DFT results

According to r2SCAN on HSE06 geometries, the Zn_{Ge} defect in argutite (germania) (charge 0, spin 1, about Cs symmetry, nucleus: O with 2 Ge at 1.87 to 1.91 Å and 1 Zn at 1.97 Å, 3.07 Å from the atom with the most spin) (remark: in a test radical the isotropic part was over 25% off the all-electron value) has a Fermi contact hyperfine coupling a_iso of ¹⁷O of -23.7 MHz and an anisotropic ¹⁷O hyperfine coupling constant b (A∥ = a + 2b) of -15.7 MHz.
At the PBEsol on HSE06 geometries level, the Mg_{Al}-O_{N} complex in wurtzite aluminum nitride (charge +1, spin 1/2, about Cs symmetry, nucleus: O with 3 Al at 1.89 to 1.93 Å and 1 Mg at 2.02 Å, part of the defect, 3.36 Å from the atom with the most spin) shows a Fermi contact hyperfine coupling a_iso of ¹⁷O of 0.63 MHz, an anisotropic ¹⁷O hyperfine coupling constant b (A∥ = a + 2b) of -0.49 MHz, a ¹⁷O CQ of 1.82 MHz and a net spin within the atom's Voronoi cell of 0.002 electrons.